Calculated properties

When LiScSb4O8 in P-4b2 is calculated with r2SCAN+rVV10, the density is 5.13 g/cm³, the energy above competing phases is -6 meV/atom and the cohesive energy is 4.84 eV/atom.